DFT results

r2SCAN on r2SCAN+rVV10 geometries predicts that a surface Ru atom (bonded to H and 9 Ru; level with the adsorbate-free surface's top heavy atom; one of 6 alike) beside reacted SiH3(NiPr2) (split into C6H14NSi (on Ru) and 3 × H (on Ru)) on bare Ru(0001) surface (adsorbate coverage of 0.99 per nm²) (remark: other products may be lower) has a Bader charge of Ru (ground state) of 0.00 e and a Bader charge of Ru (with the core hole, counting its charge) of -0.28 e. r2SCAN on r2SCAN+rVV10 geometries predicts that a surface Ru atom (bonded to 6 Al and 4 Ru, and to 2 C of the adsorbate; 0.2 Å above the adsorbate-free surface's top heavy atom) beside reacted MgCp2 (split into C5H5Mg (on Al and Ru) and C5H5 (on Ru)) on clean (110) surface of RuAl (adsorbate coverage of 1.00 per nm²) (remark: other products may be lower) has a Bader charge of Ru (ground state) of -1.39 e and a Bader charge of Ru (with the core hole, counting its charge) of -1.31 e.